Computed values

| formula | symmetry | system | theory | remark | result |
|---|---|---|---|---|---|
| α-Al2O3 | - | Ge–H defect pair (Ge_Al–H_i), charge -1, C3 symmetry, local vibrational mode: the highest of 2, mainly a stretch of Ge-H | PBEsol at r²SCAN's lattice | rough, as the stretch pulls hard on its neighbours | wave number within the harmonic approximation 2403 1/cm |
| reaction Ni(dmap)2(g) + 2 SiH4(g) → NiSi2(s) + 2 CH3N(CH3)CH2C(CH3)O(g) + 5 H2(g) | - | dmap: 1-dimethylamino-2-propoxide | rev-vdW-DF2 | this method missed its lab check, putting depositions too far uphill | ZPE-uncorrected reaction energy (electronic energies only) -0.41 eV; reaction Gibbs energy at 200 °C with all gaseous species at partial pressures of 1 bar -3.69 eV; reaction Gibbs energy at 300 °C with all gaseous species at partial pressures of 1 bar -4.27 eV; reaction Gibbs energy at 400 °C with all gaseous species at partial pressures of 1 bar -4.87 eV |
| antipolar orthorhombic (Pbca) Hf0.5Zr0.5O2 with Pb on 9.38% of the cation sites and compensating vacancies on 4.69% of the O sites | - | stress-free, one quasi-random Zr15Hf14Pb3O61 cell | r2SCAN meta-GGA | not checked against measurements | E − E_Pca2_1 -6.7 meV per formula unit |
| ordered In0.125Al0.875N | Cm | Co-on-Al substitution (Co_Al), atomically ordered alloy, substitution at the 4b Wyckoff site, 4 neighbouring N atoms, average site–N distance 1.89 Å | HSE06 hybrid DFT | this method missed its lab check | highest stable defect charge state 1 e; minimum stable charge q_min -1 e |
| thermal ALD of Ru on Ru(0001) from Ru(CO)5, then N2O | - | doses: 10 Pa for 2 s then 100 Pa for 10 s, with 5 s purges | a mean-field microkinetic model on RPBE//rev-vdW-DF2 (worse than guessing on published processes) | this model missed its lab check; the model has no sink for the precursor's carbon, so any that stays limits growth; unlimited, CVD-like growth from an endless supply of gas | net areal density of Ru atoms added per cycle at 100 °C 770 atoms/nm²; net areal density of Ru atoms added per cycle at 200 °C 130000 atoms/nm²; net areal density of Ru atoms added per cycle at 300 °C 140000 atoms/nm²; net areal density of Ru atoms added per cycle at 400 °C 130000 atoms/nm² |
| Al7BN8 | Cm | P on B's site, an ordered alloy, with the pure elements as reservoirs | HSE06 hybrid DFT | not checked against measurements | formation energy for EF in the middle of the band gap 0.73 eV; stable charge state q at midgap EF 2 e; E_f(q = +2, EF = E_VBM) -4.33 eV; E_f(q = 0, EF = E_VBM) 2.34 eV; E_f(q = -2, EF = E_VBM) 10.36 eV |
| interstitial O2 in a-InGaZnO with In:Ga:Zn = 10:1:1 | - | at a site beside a void where it rests at charge 0 as a triplet O2 molecule, with O bonded to In at 2.61 Å, and O bonded to Zn at 2.40 Å, Fermi level at the conduction band minimum, against O2 gas | HSE06 hybrid DFT | a learned potential made the glass; not checked against measurements, and a related check on crystals missed; without dispersion; one site in one model | defect formation energy, q = 0 1.71 eV; defect formation energy, q = -1 1.17 eV; defect formation energy, q = -2 0.77 eV |
| Ta2AlC MAX phase | P63/mmc | - | r²SCAN + Boltzmann transport with electron-phonon scattering | this method missed its lab check on Hall coefficients for a constant mean free path; so anisotropic that a polycrystal's value can lie far from the mean | ordinary low-field Hall coefficient RH for B ∥ a at 295 K (negative for electrons) -4.14 ×10⁻¹⁰ m³/C; initial slope dρ_H/dB of the ordinary Hall resistivity at 295 K for B ∥ c (negative if electron-like) -0.479 ×10⁻¹⁰ m³/C; directionally averaged low-field Hall coefficient R0 at T = 295 K -2.92 ×10⁻¹⁰ m³/C; phonon-limited μH at 295 K (from directional averages) 22 cm²/(V s) |
| amorphous SiO2 of ordinary density, built by bond switching | - | reaction Si-O + HF → Si-F + H-O of one molecule with one Si-O bond, at one 1.64 Å bond picked for a low transition state, with the attacked Si bonded to 4 O, and the leaving O to 2 Si at an angle of 129° to the bond | PBE0-D3(BJ) on r²SCAN+rVV10 geometries | the glass is a bond-switching model; the highest of 2 saddles | calculated transition-state band gap at Γ 8.24 eV |
| NH3* dissociation to NH2* + H* on Si-terminated IrSi(011) (cell axes ordered b < a < c) | - | - | r²SCAN+rVV10//rev-vdW-DF2 | not checked against measurements | reaction energy at infinite separation of the adsorbed species -0.11 eV |
| Si dangling bond back-bonded to three Si atoms near the HfO2/Si(001) interface | - | 0.7 Å into the Si from interface 2, the lower (001) face of Si against HfO2, total charge 0, reaction: Si• + H2O → Si-OH + H | LC-ωPBE | one path at one site in one model; the released atom ends up bonded, not free; an end point may not be fully relaxed; more than one step, with one saddle converged; the path dips below its end; not checked against measurements | Ea,rev 0.68 eV |
| bare Mo(110) | - | surface Mo atom (bonded to 10 Mo, and to O of the adsorbate; level with the adsorbate-free surface's top heavy atom; one of 3 alike) beside intact adsorbed EtCOOH, coverage 0.89 per nm² | r²SCAN ΔSCF on r²SCAN+rVV10 geometries | its lab check passed, but had no case like this | binding energy Eb of the molybdenum 3d5/2 level with respect to the Fermi energy after calibration to one experimental line 227.85 eV; XPS chemical shift of Mo 3d5/2 from the substrate component -0.05 eV; initial-state contribution to the substrate-referenced molybdenum 3d5/2 binding-energy shift 0.08 eV; core-hole screening contribution to the Mo 3d5/2 BE shift relative to the substrate signal -0.13 eV |